Calculations on O migration by the interstitial mechanism in Rh (Fm-3m) (at the highest saddle for diffusion in three dimensions, O next to 3 Rh) with r²SCAN yield a minimum O-Rh distance of 1.89 Å, an O offset from the nearest ideal Rh position of 1.58 Å and a jump length λ of the oxygen atom of 1.65 Å.